formula, system, method, remark, Bader charge of O (ground state) [e], "Bader charge of O (with the core hole, counting its charge) [e]"
α-cristobalite SiO2(101) with 4.9 Q³ silanols/nm², "surface O atom (bonded to H and Si, and to Hf of the adsorbate; level with the adsorbate-free surface's top heavy atom) beside the adsorbed product of the step O-Hf(OiPr)3* + H2O → O-Hf(OH)(OiPr)2* + iPrOH (earlier: Hf(OiPr)4 monomer binds at O-H and loses OiPr as iPrOH), adsorbate coverage of 0.61 per nm²", r2SCAN on r2SCAN+rVV10 geometries, the product may have lower forms, -1.46, -0.86